| Formula | Space group | System | Functional | Remark | Result |
|---|---|---|---|---|---|
| MnTiVS4 (010) surface | Cm | 6.5 Å film | PBEsol | doubtful | density of states within about 0.2 eV of the Fermi energy 0.628 states/eV per atom; spin polarisation near the Fermi level -17.50 %; largest local spin magnetic moment μ_spin 2.884 Bohr magnetons |
| Ni2CuSb | - | (110) film, about 10 Å thick, with Ag for the outermost Cu | HSE06 | - | density of states within about 0.2 eV of the Fermi energy 0.371 states/eV per atom |
| Zr2Si (10-10) surface | P-62m | 12.7 Å film | PBEsol | - | density of states within about 0.2 eV of the Fermi energy 0.956 states/eV per atom |
| SrCuGe (110) surface | I41md | 7.6 Å film | r²SCAN | - | density of states within about 0.2 eV of the Fermi energy 0.634 states/eV per atom |
| NiAu8 (001) surface | I4/mmm | 8.0 Å film | LDA (VWN) | doubtful | density of states within about 0.2 eV of the Fermi energy 0.385 states/eV per atom |
| Sc5Co4Pd (110) surface | P4/mmm | 4.3 Å film | PBEsol | - | density of states within about 0.2 eV of the Fermi energy 1.086 states/eV per atom |
| NiGeP3 | Cc | - | HISS | - | density of states within about 0.2 eV of the Fermi energy 0.253 states/eV per atom |
| AuCu3Al2 | I41/amd | (001) surface, 17.2 Å film | BLYP | - | density of states within about 0.2 eV of the Fermi energy 0.290 states/eV per atom |
| RhNiSi4 | R-3m | (11-20) surface, 3.9 Å film | HSE06 | - | density of states within about 0.2 eV of the Fermi energy 0.295 states/eV per atom |
| CuAl6 | I4/mmm | - | PBEsol | - | density of states within about 0.2 eV of the Fermi energy 0.362 states/eV per atom |
| Ca2Pt2Sn (100) surface | Immm | 6.7 Å film | HSE06 | doubtful | density of states within about 0.2 eV of the Fermi energy 0.479 states/eV per atom |
| CoPd2 (001) surface | Immm | 4.0 Å film | PBEsol | - | density of states within about 0.2 eV of the Fermi energy 1.602 states/eV per atom; spin polarisation near the Fermi level -77.78 %; largest local spin magnetic moment μ_spin 2.059 Bohr magnetons |
| LaCoBC (001) surface | P4/nmm | 7.7 Å film | PBEsol | - | density of states within about 0.2 eV of the Fermi energy 0.961 states/eV per atom; largest local spin magnetic moment μ_spin 0.168 Bohr magnetons |
| BaCa2Au2 (100) surface | I4/mmm | 9.6 Å film | HSE06 | doubtful | density of states within about 0.2 eV of the Fermi energy 0.565 states/eV per atom |
| Fe5CoNi4 | P4/m | - | r²SCAN | - | density of states within about 0.2 eV of the Fermi energy 0.739 states/eV per atom; spin polarisation near the Fermi level -65.38 %; largest local spin magnetic moment μ_spin 2.999 Bohr magnetons |
| Pt3Au2 | - | thin film exposing the (0001) face, about 12 Å thick ({111} on the underlying cubic axes), with Ni for the outermost Pt | PBEsol+SOC | - | density of states within about 0.2 eV of the Fermi energy 1.707 states/eV per atom; largest local spin magnetic moment μ_spin 0.624 Bohr magnetons; magnitude of the largest atomic orbital magnetic moment 0.072 Bohr magnetons |